## tungsten dioxide (Fm-3m, no. 225), +0.5% biaxial strain in the (001) plane
PBEsol results
wavenumber of the lowest-lying optical phonon at the Brillouin zone centre (negative if imaginary): -190.4 cm⁻¹

## α-Sr2VO4 (I4/mmm), +1% biaxial strain in the (001) plane
PBEsol results
wavenumber of the lowest-lying optical phonon at the Brillouin zone centre (negative if imaginary): 119.8 cm⁻¹